First-principles data

Within DFT-LDA, TiTe2 (space group P63/mmc, hexagonal) (remark: without LO-TO splitting) is found to have a top zone-centre optical mode of 282 cm-1. BaPtZn2 (space group R-3m) was studied in HSE06 hybrid DFT, where its bulk modulus B_0 equals 56 GPa. ordered In0.25Ga0.75P0.75As0.25 (space group P3m1, trigonal) was studied in r2SCAN meta-GGA (remark: without LO-TO splitting), where its top zone-centre optical mode equals 379 cm-1. Within AM05, K3PS3 (space group R3m, rhombohedral) is found to have a theoretical min. direct gap of 2.794 eV. Within r2SCAN meta-GGA, Ta3Rh5 (space group Cmmm, orthorhombic) is found to have a lowest ω_opt(Γ) (< 0 if imaginary) of 103.7 cm-1. Within PBE0, ordered Mg0.25Cd0.25Hg0.5Te (space group I-42m, tetragonal) is found to have a theoretical E_g of 1.61 eV. TaWInC (space group P-6m2, hexagonal) was studied in PET-MAD-S 1.6 (machine-learned potential), where its volume per atom equals 15.1 Å^3/atom. Within DFT (PBEsol), Ca3MgPNI2 (space group Pm, monoclinic) (remark: without LO-TO splitting) is found to have a top zone-centre optical mode of 433 cm-1. BaAl2SiSe6 (space group P1) (+1.2% biaxial strain in the (010) plane) was studied in DFT (PBEsol) (remark: without LO-TO splitting), where its top zone-centre optical mode equals 430 cm-1. MnFe2S4 (space group C2/m, monoclinic) was studied in r2SCAN meta-GGA (remark: doubtful: it relaxed to a cell whose proportions differ from the given one's by over 8%), where its density of states within about 0.4 eV of the Fermi energy equals 0.367 states/eV per atom, its spin polarisation in the vicinity of the Fermi level equals 4.30 % and its largest single-site spin moment (m_max) equals 4.055 μB. Within r2SCAN+SOC, Ca3Hf2ZrN6 (space group C2/m) is found to have a harmonic mean of the directional hole effective masses of 0.415 mₑ. Within PBEsol+D3, ordered Al0.6Ga0.4P0.2As0.8 (space group Imm2, orthorhombic) is found to have a volume per atom of 22.3 Å^3/atom. Within r2SCAN meta-GGA, AlVO4 (space group Cmcm) is found to have a harmonic mean of the directional hole effective masses of 1.935 mₑ, a VRH shear modulus G of 75.23 GPa, a Hill-averaged Young's modulus of 186.9 GPa, a largest normal-mode wavenumber at the simulation cell's Brillouin-zone center of 998.0 cm-1, a Poisson's ratio (Voigt–Reuss–Hill average) of 0.242 and a v_L (polycrystal) of 7.790 km/s. GdSiO (space group C2/m, monoclinic) (+2% uniaxial strain along [11-20]) was studied in SCAN+rVV10, where its largest single-site spin moment (m_max) equals 6.831 μB. Within PET-OMAD-S (machine-learned potential), Cu3Te2 (space group P-3m1, trigonal) is found to have a lowest ω_opt(Γ) (< 0 if imaginary) of 73.43 cm-1. ordered Cd0.25Hg0.25Zn0.5S (space group Cm, monoclinic) was studied in GW (G₀W₀@HSE06), where its theoretical min. direct gap equals 2.342 eV.